Simulation summary

rhombohedral ordered Ga₀.₂Al₀.₈As₀.₆Sb₀.₄ (space group R3m, #160) was studied in PET-OMat-S (machine-learned potential), where its formation energy equals -0.28 eV per atom.
tetragonal tungsten digermanide(001) (space group I4/mmm, #139) (8.2 Å film) was studied in SevenNet-0 (machine-learned potential), where its specific surface energy equals 0.24 J/m2.
Within r2SCAN+D4, monoclinic S1 Sb2 Se1 Te1 (space group Pm, #6) is found to have an atomic volume of 28.1 Å3/atom.
orthorhombic tungsten molybdenum silicide W₂MoSi₆(001) (space group C222, #21) (6.6 Å film) was studied in PBEsol, where its average distance from each atom to its closest neighbor equals 2.521 angstrom, its film thickness t from the outermost nuclear positions equals 4.511 angstrom and its minimum nearest-neighbour distance equals 2.439 angstrom.
orthorhombic ordered PtGe₀.₅Si₀.₅(100) (space group Pmn2₁, #31) (3.7 Å film) was studied in PBEsol (remark: doubtful), where its work function φ equals 4.86 eV.
Bi substituting for Se in Se (space group P3121) (1 in 27) was studied in PBE+D3 (remark: doubtful: it includes the strain energy of another functional's geometry), where its substitutional energy equals -0.06 eV.
A neutral sodium monovacancy in cubic Na-Th compound NaTh₃ (space group Pm3̄m, #221) (32-atom cell) was studied in r²SCAN, where its N(E) within ~0.4 eV of EF equals 1.376 states/eV per atom.
Neutral interstitial hydrogen in 4H-germanium (32-atom cell, from the pure elements) was studied in SevenNet-l3i5 (machine-learned potential), where its formation energy equals 0.78 eV.
Within PBE, the (010) surface of GaAlAs2 (space group Pmc21) (13.8 Å film) is found to have an electron affinity of 3.65 eV.
orthorhombic ordered Ga₀.₆Al₀.₄P₀.₄As₀.₆(100) (space group Imm2, #44) (8.0 Å film) was studied in PBE, where its average distance from each atom to its closest neighbor equals 2.392 angstrom, its film thickness t from the outermost nuclear positions equals 6.623 angstrom and its minimum nearest-neighbour distance equals 2.342 angstrom.
Copper replacing magnesium in cubic magnesium plumbide (space group Fm3̄m, #225) (1 in 16) was studied in r²SCAN, where its N(E) within ~0.4 eV of EF equals 0.133 states/eV per atom.
Within optB88-vdW, hexagonal Cu-Sn-Bi compound Cu₂SnBi(112̄0) (space group P6̄m2, #187) (8.5 Å film) (remark: doubtful) is found to have a N(E) within ~0.2 eV of EF of 0.405 states/eV per atom.
Within WC, PrSbTe (space group P4/nmm) is found to have a N(E) within ~0.2 eV of EF of 4.483 states/eV per atom, a spin polarization ratio near the Fermi energy of 95.92 % and a largest local magnetic moment (spin contribution) of 2.013 μ_B.
orthorhombic ordered Sc₀.₂₅In₀.₅Al₀.₂₅N (space group Pmmm, #47) was studied in PBE, where its mean bond length at the In site for 6-fold coordination equals 2.268 angstrom.
A (311) slab of aluminum (about 11 Å thick, with Ti for the outermost Al) was studied in PBE (remark: doubtful), where its N(E) within ~0.2 eV of EF equals 0.890 states/eV per atom.
Br substituting for S in 2H-MoS2 (space group P63/mmc) (under +0.75% of biaxial strain in the (0001) plane, 1 in 16) was studied in vdW-DF-cx (remark: doubtful: it includes the strain energy of another functional's geometry), where its substitutional energy equals 1.47 eV.
rhombohedral indium aluminum sulfide InAlS₃ (space group R3̄, #148) was studied in PBEsol, where its computed widest band gap in the vicinity of the Fermi level equals 1.113 eV and its computed HOMO-LUMO gap equals 1.113 eV.
Within WC, hexagonal hafnium selenide HfSe(112̄0) (space group P6̄m2, #187) (8.7 Å film) is found to have a computed VBM–CBM gap of 0.00 eV.
Within PET-OMAD-S (machine-learned potential), a neutral zirconium-on-osmium antisite defect in CsCl-type OsZr (32-atom cell, Zr-rich) is found to have a formation energy of 0.85 eV.
Within r2SCAN+D3(BJ)-ATM, orthorhombic indium gallium arsenide InGa₂As₃(100) (space group Imm2, #44) (6.1 Å film) is found to have a specific surface energy of 0.79 J/m2.
Phosphorus replacing selenium (next to 2 Mo and 1 W) in a sheet of Mo1 S4 Se2 W2 (1 in 6) was studied in PBEsol, where its substitutional energy equals 1.53 eV.
rhombohedral Ni-Ag-Al compound NiAgAl₂(112̄0) (space group R3m, #160) (7.1 Å film) was studied in PBE, where its work function φ equals 4.13 eV.
Tungsten replacing hafnium in trigonal C1 Hf1 N2 Ti2 (space group P3m1, #156) (1 in 4) was studied in PET-OMat-S (machine-learned potential), where its substitutional energy equals 2.59 eV.
Within HSEsol, a freestanding sheet of ordered W₀.₅Mo₀.₅Te₁.₅S₀.₅ (remark: doubtful: this k-mesh is coarse for a metal) is found to have a work function φ of 4.44 eV.
Within PBE, orthorhombic titanium monosilicide(100) (space group Cmmm, #65) (7.2 Å film) is found to have a work function φ of 3.93 eV.
Within LDA, bismuth replacing tungsten (site 3 of 3) in orthorhombic niobium tungsten selenide NbW₃Se₈ (space group Pmm2, #25) (1 in 6) is found to have a N(E) within ~0.4 eV of EF of 0.448 states/eV per atom.
Within PET-OMat-S (machine-learned potential), the (100) surface of Pb2SSe (space group P4/nmm) (4.3 Å film) is found to have a specific surface energy of 0.17 J/m2.
The (0001) surface of SiGe (space group R-3m) (19.2 Å film, hydrogen-capped) was studied in LDA, where its computed smallest direct gap equals 0.922 eV.
Arsenic replacing germanium in B20 cobalt monogermanide (1 in 16) was studied in PBE, where its cell parameter a equals 4.640 angstrom, its mean distance between the dopant and its 13 nearest neighbours equals 2.671 angstrom and its relative variation of the volume per atom equals 0.254 %.
Within SevenNet-l3i5+D3(BJ) (machine-learned potential), Bi2InSbS2Te4 (space group Pm) is found to have an atomic volume of 29.0 Å3/atom.
Within PBE, trigonal ordered In₀.₅Al₀.₅N(112̄0) (space group P3m1, #156) (10.0 Å film) is found to have an average distance from each atom to its closest neighbor of 1.933 angstrom, a film thickness t from the outermost nuclear positions of 8.751 angstrom and a minimum nearest-neighbour distance of 1.819 angstrom.
A freestanding sheet of Hf3 S4 Se4 Sn1 was studied in PBEsol, where its E_mix (reference: HfSSe and SnSSe sheets of the same type) equals 37.45 meV/atom.